Computed values

DFT-HSE06 gives Pb2SnTiO6 (Imm2) a computed direct gap E_g,dir of 3.854 eV.